Relaxed structures from a DFT study of the ligand transfer F* + B(CH3)3 → CH3* + BF(CH3)2, which hands CH3 to a top Al atom (originally bonded to 5 F) on α-AlF3(01-12) at its fivefold site

They can include metastable forms and reference structures, such as a clean host or a free molecule. Learned potentials proposed many of the starting structures, and made any amorphous part.

A slab (Al48BC3F144H9), relaxed in r2SCAN+rVV10 with the first 56 atoms held:
205
Lattice="13.872 0 0 0.5614 13.8607 0 0 0 27.5" pbc="T T F"
F 6.68 0.451 6
F 13.616 0.451 6.001
F 3.353 3.916 6
F 10.285 3.914 6.001
F 6.958 7.379 6.001
F 13.898 7.383 6
F 3.633 10.847 6
F 10.57 10.849 6
F 1.965 0.369 7.363
F 8.901 0.369 7.363
F 3.991 1.794 7.396
F 10.927 1.794 7.397
F 5.574 3.834 7.363
F 12.509 3.834 7.362
F 0.663 5.26 7.395
F 7.6 5.259 7.396
F 2.246 7.3 7.363
F 9.181 7.299 7.362
F 4.272 8.725 7.396
F 11.207 8.725 7.395
F 5.854 10.765 7.363
F 12.791 10.765 7.363
F 0.944 12.19 7.396
F 7.88 12.19 7.396
Al 0.153 0.141 7.579
Al 7.089 0.141 7.579
Al 3.762 3.606 7.579
Al 10.697 3.606 7.58
Al 0.434 7.072 7.579
Al 7.37 7.071 7.579
Al 4.042 10.536 7.579
Al 10.978 10.537 7.579
Al 3.605 0.18 7.966
Al 10.541 0.18 7.967
Al 0.277 3.646 7.966
Al 7.214 3.645 7.967
Al 3.886 7.111 7.966
Al 10.822 7.111 7.965
Al 0.559 10.576 7.966
Al 7.494 10.576 7.966
F 6.93 1.913 8.076
F 13.866 1.913 8.076
F 2.002 3.298 8.083
F 8.938 3.297 8.086
F 3.603 5.378 8.076
F 10.539 5.378 8.075
F 5.611 6.763 8.085
F 12.546 6.763 8.082
F 7.211 8.843 8.075
F 14.147 8.843 8.077
F 2.283 10.227 8.084
F 9.219 10.228 8.083
F 3.883 12.308 8.076
F 10.819 12.308 8.077
F 5.891 13.693 8.084
F 12.827 13.693 8.084
F 4.142 3.339 9.419
F 0.813 6.804 9.422
F 7.747 6.807 9.424
F 4.42 10.27 9.424
F 11.356 10.266 9.421
F 1.095 13.731 9.422
F 8.028 13.733 9.422
F 11.062 3.353 9.45
F 3.293 0.604 9.615
F 10.228 0.601 9.615
F 6.916 4.073 9.616
F 13.842 4.071 9.613
F 3.573 7.536 9.615
F 10.51 7.523 9.617
F 7.181 10.999 9.615
F 14.117 11 9.615
F 5.457 0.598 10.88
F 12.395 0.59 10.877
F 0.68 2.011 10.875
F 7.605 2.015 10.879
F 2.136 4.067 10.87
F 9.073 4.063 10.936
F 4.277 5.484 10.88
F 11.213 5.476 10.92
F 5.736 7.532 10.878
F 12.674 7.525 10.875
F 0.948 8.946 10.88
F 7.882 8.947 10.882
F 2.41 10.993 10.878
F 9.345 10.993 10.879
F 4.557 12.412 10.883
F 11.492 12.405 10.873
Al 0.275 0.275 11.138
Al 7.211 0.277 11.138
Al 3.883 3.743 11.135
Al 0.552 7.205 11.138
Al 7.488 7.207 11.141
Al 4.161 10.673 11.14
Al 11.097 10.668 11.137
Al 10.827 3.735 11.199
Al 10.681 0.272 11.347
Al 0.424 3.742 11.344
Al 3.743 0.281 11.35
Al 7.352 3.746 11.351
Al 4.024 7.212 11.35
Al 10.96 7.206 11.355
Al 0.696 10.674 11.35
Al 7.631 10.675 11.351
F 3.492 2.044 11.613
F 10.434 2.024 11.626
F 5.595 3.419 11.597
F 12.557 3.4 11.608
F 7.095 5.511 11.613
F 14.044 5.505 11.614
F 2.271 6.888 11.611
F 9.203 6.89 11.616
F 3.773 8.975 11.615
F 10.709 8.973 11.608
F 12.815 10.35 11.611
F 5.878 10.352 11.612
F 7.381 12.438 11.613
F 14.321 12.437 11.615
F 2.552 13.814 11.613
F 9.487 13.809 11.61
F 6.905 0.739 12.875
F 13.838 0.741 12.875
F 3.59 4.208 12.875
F 10.582 4.158 12.946
F 7.178 7.674 12.878
F 14.117 7.676 12.873
F 3.854 11.138 12.879
F 10.79 11.132 12.876
F 4.131 0.006 13.07
F 0.845 3.468 13.056
F 7.687 3.466 13.069
F 4.414 6.943 13.07
F 11.355 6.964 13.072
F 1.089 10.402 13.069
F 8.017 10.401 13.071
F 11.631 13.825 13.064
F 2.119 0.637 14.424
F 9.055 0.62 14.431
F 4.275 2.142 14.4
F 11.222 2.093 14.366
F 12.708 4.115 14.375
F 0.964 5.617 14.395
F 7.863 5.61 14.415
F 2.4 7.582 14.415
F 9.329 7.577 14.427
F 4.545 9.077 14.419
F 11.489 9.074 14.429
F 6.005 11.031 14.427
F 12.944 11.033 14.408
F 1.224 12.54 14.406
F 8.154 12.533 14.408
Al 0.377 0.417 14.523
Al 7.309 0.409 14.523
Al 3.986 3.879 14.526
F 5.725 4.104 14.478
Al 7.589 7.346 14.526
Al 0.658 7.351 14.52
Al 4.261 10.814 14.528
Al 11.201 10.807 14.523
Al 10.969 3.844 14.665
Al 3.885 0.4 14.91
Al 10.826 0.384 14.888
Al 0.573 3.873 14.883
Al 7.497 3.853 14.905
Al 4.159 7.33 14.912
Al 11.099 7.323 14.909
Al 0.834 10.796 14.908
Al 7.771 10.79 14.913
F 9.264 3.507 14.996
F 5.681 0.078 15.093
F 12.627 0.081 15.106
F 7.171 2.047 15.136
F 0.244 2.069 15.117
F 2.365 3.544 15.092
F 3.843 5.531 15.121
F 10.775 5.547 15.096
F 5.959 7.025 15.1
F 12.909 7.014 15.098
F 0.525 8.996 15.129
F 7.457 8.993 15.134
F 2.634 10.491 15.101
F 9.572 10.485 15.093
F 11.078 12.449 15.139
F 4.133 12.46 15.133
H 11.878 3.089 16.308
F 3.602 0.828 16.491
F 10.539 0.795 16.488
F 0.317 4.289 16.476
F 7.291 4.254 16.508
F 3.866 7.74 16.496
F 10.825 7.731 16.499
F 0.536 11.222 16.488
F 7.492 11.217 16.495
H 10.255 3.729 16.969
C 11.305 3.503 17.153
H 11.835 4.407 17.459
H 13.616 1.939 17.748
H 12.656 0.529 18.265
B 11.452 2.349 18.252
C 12.817 1.603 18.411
H 9.299 2.17 18.78
C 10.28 2.138 19.259
H 13.178 1.694 19.441
H 10.36 1.227 19.854
H 10.29 2.981 19.963

A slab (Al48BC3F144H9), relaxed in r2SCAN+rVV10 with the first 56 atoms held:
205
Lattice="13.872 0 0 0.5614 13.8607 0 0 0 27.5" pbc="T T F"
F 6.68 0.451 6
F 13.616 0.451 6.001
F 3.353 3.916 6
F 10.285 3.914 6.001
F 6.958 7.379 6.001
F 13.898 7.383 6
F 3.633 10.847 6
F 10.57 10.849 6
F 1.965 0.369 7.363
F 8.901 0.369 7.363
F 3.991 1.794 7.396
F 10.927 1.794 7.397
F 5.574 3.834 7.363
F 12.509 3.834 7.362
F 0.663 5.26 7.395
F 7.6 5.259 7.396
F 2.246 7.3 7.363
F 9.181 7.299 7.362
F 4.272 8.725 7.396
F 11.207 8.725 7.395
F 5.854 10.765 7.363
F 12.791 10.765 7.363
F 0.944 12.19 7.396
F 7.88 12.19 7.396
Al 0.153 0.141 7.579
Al 7.089 0.141 7.579
Al 3.762 3.606 7.579
Al 10.697 3.606 7.58
Al 0.434 7.072 7.579
Al 7.37 7.071 7.579
Al 4.042 10.536 7.579
Al 10.978 10.537 7.579
Al 3.605 0.18 7.966
Al 10.541 0.18 7.967
Al 0.277 3.646 7.966
Al 7.214 3.645 7.967
Al 3.886 7.111 7.966
Al 10.822 7.111 7.965
Al 0.559 10.576 7.966
Al 7.494 10.576 7.966
F 6.93 1.913 8.076
F 13.866 1.913 8.076
F 2.002 3.298 8.083
F 8.938 3.297 8.086
F 3.603 5.378 8.076
F 10.539 5.378 8.075
F 5.611 6.763 8.085
F 12.546 6.763 8.082
F 7.211 8.843 8.075
F 14.147 8.843 8.077
F 2.283 10.227 8.084
F 9.219 10.228 8.083
F 3.883 12.308 8.076
F 10.819 12.308 8.077
F 5.891 13.693 8.084
F 12.827 13.693 8.084
F 4.138 3.34 9.423
F 11.079 3.337 9.422
F 0.815 6.804 9.421
F 4.419 10.272 9.425
F 11.359 10.268 9.421
F 1.092 13.736 9.424
F 8.028 13.731 9.419
F 7.736 6.82 9.451
F 3.29 0.603 9.615
F 10.228 0.604 9.616
F 6.897 4.067 9.613
F 13.836 4.069 9.615
F 3.59 7.534 9.62
F 10.515 7.535 9.614
F 7.179 10.988 9.615
F 14.117 11.001 9.615
F 5.453 0.6 10.877
F 12.392 0.597 10.879
F 0.667 2.016 10.883
F 7.602 2.009 10.866
F 2.129 4.063 10.876
F 9.067 4.055 10.873
F 4.279 5.481 10.888
F 11.224 5.477 10.878
F 5.747 7.53 10.932
F 12.68 7.53 10.874
F 0.95 8.948 10.881
F 7.885 8.941 10.929
F 2.408 10.996 10.877
F 9.347 10.992 10.866
F 4.553 12.413 10.885
F 11.492 12.41 10.883
Al 0.271 0.277 11.141
Al 7.206 0.275 11.134
Al 3.881 3.742 11.139
Al 10.818 3.741 11.137
Al 0.558 7.208 11.138
Al 4.16 10.673 11.142
Al 11.096 10.67 11.137
Al 7.498 7.198 11.202
Al 7.351 3.736 11.343
Al 10.967 7.207 11.346
Al 7.632 10.676 11.348
Al 3.74 0.281 11.351
Al 10.678 0.279 11.351
Al 0.416 3.746 11.351
Al 4.03 7.212 11.361
Al 0.696 10.677 11.35
F 3.489 2.043 11.614
F 10.432 2.042 11.615
F 5.596 3.411 11.607
F 12.535 3.419 11.612
F 7.104 5.487 11.619
F 14.04 5.509 11.614
F 2.273 6.886 11.607
F 9.228 6.867 11.613
F 3.77 8.976 11.617
F 10.715 8.971 11.614
F 5.876 10.358 11.616
F 12.814 10.352 11.61
F 7.378 12.442 11.599
F 14.317 12.44 11.615
F 2.548 13.818 11.613
F 9.485 13.815 11.61
F 6.899 0.735 12.872
F 13.834 0.742 12.879
F 3.567 4.205 12.876
F 10.511 4.207 12.873
F 14.128 7.673 12.875
F 3.843 11.138 12.877
F 10.789 11.132 12.875
F 7.242 7.604 12.951
F 4.125 0.009 13.073
F 11.069 0.005 13.07
F 7.742 3.423 13.054
F 0.804 3.473 13.07
F 4.394 6.942 13.082
F 11.378 6.941 13.064
F 1.082 10.407 13.071
F 8.04 10.458 13.058
F 7.884 5.561 14.337
F 2.111 0.637 14.428
F 9.053 0.644 14.406
F 4.257 2.142 14.413
F 11.209 2.143 14.408
F 5.721 4.088 14.401
F 12.662 4.103 14.416
F 0.947 5.608 14.406
F 2.404 7.57 14.441
F 9.375 7.579 14.419
F 4.552 9.085 14.437
F 11.497 9.077 14.436
F 12.939 11.038 14.417
F 5.997 11.078 14.398
F 1.212 12.542 14.419
F 8.164 12.55 14.444
Al 0.368 0.418 14.529
Al 7.308 0.42 14.522
Al 3.978 3.88 14.523
Al 10.92 3.878 14.521
Al 0.666 7.346 14.523
Al 4.261 10.819 14.525
Al 11.196 10.815 14.525
Al 7.633 7.307 14.675
Al 3.878 0.398 14.914
Al 10.813 0.401 14.91
Al 0.554 3.865 14.911
Al 7.489 3.852 14.874
Al 4.174 7.326 14.922
Al 11.118 7.325 14.895
Al 0.832 10.794 14.913
Al 7.759 10.801 14.887
F 7.408 9.036 15.009
F 5.679 0.092 15.091
F 12.613 0.094 15.102
F 0.241 2.066 15.133
F 7.179 2.059 15.131
F 9.294 3.545 15.088
F 2.35 3.553 15.099
F 3.851 5.519 15.137
F 10.791 5.529 15.119
F 5.947 6.992 15.093
F 12.912 7.012 15.093
F 0.523 8.993 15.125
F 2.631 10.491 15.096
F 9.571 10.481 15.097
F 4.121 12.463 15.138
F 11.065 12.461 15.129
H 8.277 6.341 16.351
F 3.599 0.818 16.498
F 10.515 0.824 16.489
F 0.257 4.293 16.491
F 7.204 4.27 16.463
F 3.887 7.732 16.51
F 10.875 7.717 16.509
F 0.536 11.203 16.496
F 7.479 11.156 16.49
H 8.266 8.152 16.824
C 8.171 7.111 17.131
H 9.606 4.645 17.557
H 7.186 6.963 17.58
H 11.073 5.459 18.168
B 9.339 6.801 18.181
C 9.986 5.378 18.271
H 9.542 8.912 18.901
H 9.828 4.965 19.273
C 9.64 7.887 19.262
H 10.616 7.766 19.735
H 8.894 7.772 20.06

A slab (Al48BC3F144H9), relaxed in r2SCAN+rVV10 with the first 56 atoms held:
205
Lattice="13.872 0 0 0.5614 13.8607 0 0 0 27.5" pbc="T T F"
F 6.68 0.451 6
F 13.616 0.451 6.001
F 3.353 3.916 6
F 10.285 3.914 6.001
F 6.958 7.379 6.001
F 13.898 7.383 6
F 3.633 10.847 6
F 10.57 10.849 6
F 1.965 0.369 7.363
F 8.901 0.369 7.363
F 3.991 1.794 7.396
F 10.927 1.794 7.397
F 5.574 3.834 7.363
F 12.509 3.834 7.362
F 0.663 5.26 7.395
F 7.6 5.259 7.396
F 2.246 7.3 7.363
F 9.181 7.299 7.362
F 4.272 8.725 7.396
F 11.207 8.725 7.395
F 5.854 10.765 7.363
F 12.791 10.765 7.363
F 0.944 12.19 7.396
F 7.88 12.19 7.396
Al 0.153 0.141 7.579
Al 7.089 0.141 7.579
Al 3.762 3.606 7.579
Al 10.697 3.606 7.58
Al 0.434 7.072 7.579
Al 7.37 7.071 7.579
Al 4.042 10.536 7.579
Al 10.978 10.537 7.579
Al 3.605 0.18 7.966
Al 10.541 0.18 7.967
Al 0.277 3.646 7.966
Al 7.214 3.645 7.967
Al 3.886 7.111 7.966
Al 10.822 7.111 7.965
Al 0.559 10.576 7.966
Al 7.494 10.576 7.966
F 6.93 1.913 8.076
F 13.866 1.913 8.076
F 2.002 3.298 8.083
F 8.938 3.297 8.086
F 3.603 5.378 8.076
F 10.539 5.378 8.075
F 5.611 6.763 8.085
F 12.546 6.763 8.082
F 7.211 8.843 8.075
F 14.147 8.843 8.077
F 2.283 10.227 8.084
F 9.219 10.228 8.083
F 3.883 12.308 8.076
F 10.819 12.308 8.077
F 5.891 13.693 8.084
F 12.827 13.693 8.084
F 4.139 3.34 9.422
F 11.079 3.337 9.422
F 0.815 6.805 9.422
F 4.419 10.272 9.425
F 11.359 10.268 9.421
F 1.092 13.735 9.424
F 8.028 13.732 9.419
F 7.736 6.82 9.451
F 3.29 0.604 9.615
F 10.228 0.603 9.616
F 6.898 4.066 9.613
F 13.836 4.07 9.615
F 3.59 7.534 9.62
F 10.516 7.535 9.615
F 7.179 10.988 9.615
F 14.117 11.001 9.615
F 5.453 0.601 10.877
F 12.391 0.596 10.878
F 0.667 2.016 10.881
F 7.603 2.009 10.867
F 2.129 4.064 10.875
F 9.068 4.055 10.873
F 4.28 5.482 10.887
F 11.225 5.478 10.879
F 5.747 7.531 10.933
F 12.68 7.53 10.876
F 0.95 8.948 10.882
F 7.885 8.941 10.929
F 2.408 10.997 10.877
F 9.347 10.992 10.866
F 4.553 12.414 10.884
F 11.491 12.41 10.884
Al 0.271 0.277 11.14
Al 7.206 0.275 11.134
Al 3.882 3.743 11.139
Al 10.819 3.741 11.137
Al 0.558 7.208 11.138
Al 4.16 10.673 11.142
Al 11.096 10.669 11.137
Al 7.499 7.198 11.201
Al 0.417 3.746 11.349
Al 7.352 3.736 11.343
Al 10.968 7.207 11.348
Al 0.696 10.677 11.35
Al 7.632 10.676 11.347
Al 3.741 0.281 11.351
Al 10.678 0.278 11.351
Al 4.03 7.212 11.361
F 3.489 2.044 11.613
F 10.432 2.041 11.615
F 5.596 3.411 11.607
F 12.536 3.418 11.612
F 7.105 5.487 11.618
F 14.04 5.509 11.614
F 2.273 6.886 11.608
F 9.229 6.867 11.613
F 3.769 8.977 11.617
F 10.715 8.971 11.615
F 5.876 10.358 11.616
F 12.814 10.352 11.61
F 7.377 12.443 11.598
F 14.317 12.44 11.615
F 2.548 13.818 11.613
F 9.485 13.816 11.61
F 6.898 0.734 12.873
F 13.834 0.744 12.878
F 3.569 4.207 12.874
F 10.512 4.208 12.872
F 7.243 7.602 12.95
F 14.129 7.673 12.877
F 3.844 11.138 12.878
F 10.788 11.13 12.876
F 4.126 0.008 13.072
F 11.068 0.003 13.07
F 7.743 3.424 13.054
F 0.806 3.47 13.068
F 4.39 6.944 13.083
F 11.379 6.944 13.068
F 1.084 10.407 13.07
F 8.039 10.461 13.058
F 7.89 5.561 14.34
F 2.112 0.639 14.423
F 9.053 0.642 14.408
F 4.261 2.143 14.407
F 11.211 2.141 14.401
F 5.724 4.09 14.402
F 12.664 4.101 14.417
F 0.947 5.608 14.398
F 9.376 7.581 14.424
F 4.549 9.086 14.44
F 12.939 11.039 14.409
F 5.996 11.081 14.402
F 1.213 12.543 14.416
F 8.162 12.55 14.45
Al 0.369 0.419 14.527
Al 7.308 0.422 14.524
Al 3.981 3.88 14.521
Al 10.922 3.876 14.519
Al 0.665 7.345 14.526
F 2.403 7.569 14.456
F 11.499 9.076 14.45
Al 4.26 10.821 14.527
Al 11.196 10.814 14.525
Al 7.633 7.308 14.675
Al 3.877 0.401 14.914
Al 10.814 0.401 14.909
Al 0.558 3.865 14.908
Al 7.493 3.853 14.875
Al 4.176 7.326 14.925
Al 11.117 7.322 14.9
Al 0.829 10.796 14.909
Al 7.758 10.801 14.887
F 7.404 9.037 15
F 5.678 0.095 15.094
F 12.614 0.094 15.101
F 0.242 2.066 15.133
F 7.18 2.06 15.132
F 9.296 3.541 15.088
F 2.353 3.551 15.094
F 3.851 5.518 15.137
F 10.792 5.526 15.118
F 5.948 6.988 15.087
F 12.912 7.01 15.1
F 0.52 8.994 15.123
F 2.629 10.493 15.098
F 9.57 10.48 15.095
F 4.119 12.466 15.139
F 11.066 12.46 15.133
H 8.241 6.36 16.358
F 3.595 0.828 16.495
F 10.518 0.832 16.487
F 0.269 4.297 16.487
F 7.208 4.269 16.464
F 3.903 7.731 16.516
F 10.869 7.703 16.516
F 7.484 11.146 16.494
F 0.53 11.207 16.492
H 8.249 8.175 16.824
C 8.148 7.136 17.135
H 9.554 4.655 17.548
H 7.163 7 17.589
H 11.03 5.439 18.176
B 9.319 6.813 18.177
C 9.94 5.379 18.267
H 9.555 8.922 18.886
H 9.764 4.965 19.267
C 9.642 7.897 19.253
H 10.619 7.766 19.72
H 8.898 7.798 20.056

A slab (Al48CF143H3), relaxed in r2SCAN+rVV10 with the first 56 atoms held:
195
Lattice="13.872 0 0 0.5614 13.8607 0 0 0 27.5" pbc="T T F"
F 6.68 0.451 6
F 13.616 0.451 6.001
F 3.353 3.916 6
F 10.285 3.914 6.001
F 6.958 7.379 6.001
F 13.898 7.383 6
F 3.633 10.847 6
F 10.57 10.849 6
F 1.965 0.369 7.363
F 8.901 0.369 7.363
F 3.991 1.794 7.396
F 10.927 1.794 7.397
F 5.574 3.834 7.363
F 12.509 3.834 7.362
F 0.663 5.26 7.395
F 7.6 5.259 7.396
F 2.246 7.3 7.363
F 9.181 7.299 7.362
F 4.272 8.725 7.396
F 11.207 8.725 7.395
F 5.854 10.765 7.363
F 12.791 10.765 7.363
F 0.944 12.19 7.396
F 7.88 12.19 7.396
Al 0.153 0.141 7.579
Al 7.089 0.141 7.579
Al 3.762 3.606 7.579
Al 10.697 3.606 7.58
Al 0.434 7.072 7.579
Al 7.37 7.071 7.579
Al 4.042 10.536 7.579
Al 10.978 10.537 7.579
Al 3.605 0.18 7.966
Al 10.541 0.18 7.967
Al 0.277 3.646 7.966
Al 7.214 3.645 7.967
Al 3.886 7.111 7.966
Al 10.822 7.111 7.965
Al 0.559 10.576 7.966
Al 7.494 10.576 7.966
F 6.93 1.913 8.076
F 13.866 1.913 8.076
F 2.002 3.298 8.083
F 8.938 3.297 8.086
F 3.603 5.378 8.076
F 10.539 5.378 8.075
F 5.611 6.763 8.085
F 12.546 6.763 8.082
F 7.211 8.843 8.075
F 14.147 8.843 8.077
F 2.283 10.227 8.084
F 9.219 10.228 8.083
F 3.883 12.308 8.076
F 10.819 12.308 8.077
F 5.891 13.693 8.084
F 12.827 13.693 8.084
F 4.139 3.339 9.418
F 0.812 6.808 9.423
F 7.744 6.813 9.425
F 4.421 10.276 9.425
F 11.355 10.252 9.414
F 1.104 13.727 9.422
F 8.024 13.734 9.429
F 11.043 3.361 9.487
F 3.305 0.601 9.621
F 10.192 0.634 9.586
F 6.932 4.072 9.619
F 13.85 4.062 9.616
F 3.571 7.542 9.613
F 10.512 7.514 9.621
F 7.181 11.007 9.615
F 14.115 11.003 9.615
F 12.398 0.577 10.84
F 11.487 12.395 10.798
F 5.47 0.605 10.927
F 0.687 1.998 10.885
F 7.611 2.011 10.885
F 2.135 4.065 10.866
F 4.273 5.49 10.877
F 5.731 7.542 10.876
F 12.671 7.528 10.871
F 0.944 8.952 10.885
F 7.879 8.957 10.88
F 2.408 11.002 10.879
F 9.345 10.998 10.881
F 4.559 12.418 10.887
F 9.077 4.053 10.988
F 11.209 5.469 10.964
Al 0.28 0.275 11.136
Al 7.222 0.28 11.148
Al 3.879 3.748 11.135
Al 0.546 7.203 11.141
Al 7.483 7.213 11.144
Al 4.161 10.678 11.141
Al 11.095 10.662 11.125
Al 10.68 0.263 11.249
Al 10.831 3.73 11.288
Al 0.697 10.676 11.349
Al 7.629 10.679 11.349
Al 3.745 0.286 11.359
Al 0.426 3.739 11.356
Al 7.351 3.752 11.36
Al 4.02 7.217 11.35
Al 10.958 7.2 11.363
F 3.489 2.044 11.615
F 10.447 1.978 11.641
F 5.59 3.418 11.579
F 12.572 3.372 11.606
F 7.086 5.52 11.611
F 14.044 5.504 11.615
F 2.268 6.895 11.61
F 9.196 6.903 11.618
F 3.77 8.984 11.614
F 10.706 8.981 11.606
F 5.878 10.362 11.619
F 12.811 10.364 11.614
F 7.386 12.444 11.623
F 14.316 12.441 11.614
F 2.551 13.814 11.63
F 9.507 13.786 11.593
F 7.024 0.74 12.914
F 13.787 0.721 12.893
F 3.588 4.212 12.871
F 7.165 7.699 12.876
F 14.116 7.686 12.872
F 3.851 11.15 12.879
F 10.798 11.166 12.875
F 10.625 4.077 13.026
F 11.636 13.685 12.955
F 4.145 0.008 13.076
F 0.865 3.443 13.054
F 7.644 3.466 13.071
F 4.404 6.954 13.071
F 11.363 6.986 13.067
F 1.086 10.43 13.075
F 8.026 10.41 13.073
F 11.149 1.955 14.313
F 12.731 4.083 14.347
F 2.12 0.637 14.394
F 4.276 2.143 14.405
F 0.966 5.621 14.362
F 7.845 5.64 14.414
F 2.392 7.594 14.43
F 9.32 7.623 14.399
F 4.538 9.095 14.407
F 11.507 9.08 14.383
F 6.01 11.051 14.432
F 12.94 11.064 14.404
F 8.193 12.553 14.371
Al 0.384 0.441 14.535
Al 3.975 3.89 14.527
F 5.707 4.113 14.453
Al 0.649 7.343 14.52
Al 7.588 7.37 14.523
Al 4.261 10.825 14.527
Al 11.214 10.785 14.512
F 1.182 12.566 14.452
Al 10.884 0.294 14.621
Al 7.312 0.411 14.584
F 9.123 0.572 14.816
Al 3.883 0.411 14.906
Al 11.003 3.806 14.928
Al 0.547 3.887 14.893
Al 7.487 3.884 14.909
Al 4.155 7.341 14.916
Al 11.089 7.315 14.904
Al 0.833 10.79 14.918
Al 7.777 10.806 14.902
F 9.204 3.517 14.973
F 5.683 0.06 15.106
F 2.359 3.543 15.081
F 3.837 5.545 15.126
F 10.74 5.594 15.074
F 12.907 7.023 15.106
F 5.955 7.061 15.099
F 0.515 9.005 15.116
F 7.461 9.025 15.146
F 2.629 10.512 15.106
F 9.594 10.524 15.099
F 4.128 12.47 15.131
F 12.573 0.106 15.165
F 7.162 2.044 15.151
F 0.254 2.054 15.159
F 11.125 12.483 15.182
F 3.585 0.827 16.486
F 0.365 4.338 16.48
F 7.192 4.274 16.5
F 3.878 7.782 16.494
F 10.811 7.832 16.464
F 0.505 11.212 16.494
F 7.533 11.296 16.473
C 11.345 3.277 16.782
H 12.099 2.492 16.908
H 10.429 2.933 17.277
H 11.716 4.112 17.382
